At the r²SCAN level, a Ge2 Ni3 Ru1(102) slab in Pmc2_1 (remark: on the RuGe side of (102), next to Ni) shows a r²SCAN barrier height ΔE‡ for dissociating adsorbed H2S of 0.09 eV and a final-state energy for H2S dissociation onto adjacent sites (r2SCAN) of -1.55 eV.